Calculated properties

baddeleyite-type HfO2, C substituting for O, on the O site with 3 Hf neighbours at a mean 2.08 Å, net spin 0 μB at charge +4 and 1 μB at charge +3, in a metastable form at charge +4 / HSE (remark: it has rearranged away from the named sites; such energies were too low in their lab check) / vertical optical emission energy, conduction band to defect, charge +4 before capture 1.96 eV / vertical electron photoionization energy of the defect in charge state +3 4.68 eV